formula & symmetry & system & theory & remark & result \\
\hline
ZB indium phosphide & - & strained +3.6% in shear between [110] and [001] & DFT-r2SCAN & - & mean nearest-neighbour distance 2.543 Å; minimum distance from P to its nearest neighbors 2.543 Å; maximum first-shell P–neighbour separation r_max 2.572 Å \\
Hf1 N4 Nb2 Ta1 & Pmm2 & - & DFT-r2SCAN & - & density of states within about 0.2 eV of the Fermi energy 0.388 states/eV per atom \\
Li3 S4 Ta1 & P-43m & - & SOGGA & without LO-TO splitting & top zone-centre optical mode 460 cm-1 \\
Mo1 S6 W2 & Cm & +2.4% biaxial strain parallel to (001), zero out-of-plane strain & HSE06+D3(BJ) & - & calculated band gap 1.40 eV \\
hcp silver & - & +2% biaxial strain parallel to (11-20), zero out-of-plane strain & WC & - & density of states within about 0.2 eV of the Fermi energy 0.286 states/eV per atom; average Fermi velocity 13.53 10⁵ m/s \\
LaAgCdSb2 & P3m1 & at 1 GPa & DFT-PBEsol & without LO-TO splitting & top zone-centre optical mode 153 cm-1 \\
Ge1 Nb1 V4 & Cmmm & - & revTPSS & doubtful: it includes the strain energy of another functional's geometry & mixing energy relative to V5Ge and Nb5Ge in the Cmmm structure 54.83 meV atom⁻¹ \\
Mg3 Sn1 Zn2 & P4/mmm & - & PET-MAD-S 1.6 (machine-learned potential) & - & polycrystalline shear modulus in the Voigt-Reuss-Hill approximation 15.48 GPa; modulus of elasticity (Hill average) 41.90 GPa; elastic stiffness coefficient c11 66.05 GPa; elastic stiffness coefficient c12 33.53 GPa; elastic stiffness coefficient c13 42.48 GPa; elastic stiffness coefficient c33 59.03 GPa \\
Ba2HoSbO6 & Fm-3m & -3% biaxial strain in the (001) plane & DFT-r2SCAN & not the ground state & maximum site-projected spin moment 3.898 μB; direction-averaged in-plane stress σip (positive for tension) -11.08 GPa \\
Al2 As1 Bi2 Ga1 & P3m1 & - & DFT-HSE06 & - & calculated band gap 0.00 eV \\
KNaCdO2 & C2/m & - & DFT-r2SCAN & - & minimum optical phonon frequency ω_min at the Γ point (imaginary modes negative) 60.85 cm-1 \\
Al1 Ni4 & I4/m & - & DFT (LDA) & - & density of states within about 0.4 eV of the Fermi energy 1.255 states/eV per atom \\
Ag2TlInI4 & P2/m & - & GAM & - & mean clamped-ion dielectric constant 6.633; mean long-wavelength refractive index 2.575 \\
S2 Te5 Zn7 & R3m & - & Stillinger-Weber (force field) & - & polycrystalline shear modulus in the Voigt-Reuss-Hill approximation 30.26 GPa; modulus of elasticity (Hill average) 80.42 GPa; elastic stiffness coefficient c11 136.9 GPa; elastic stiffness coefficient c12 67.30 GPa; elastic stiffness coefficient c13 49.51 GPa; elastic stiffness coefficient c33 108.4 GPa \\
O6 Pb1 Sb2 Sn1 & R3 & - & DFT-r2SCAN & - & me* 0.44 m0 \\
IrSiS & P21/c & - & r2SCAN+rVV10 & - & V/N 15.8 Å³/atom \\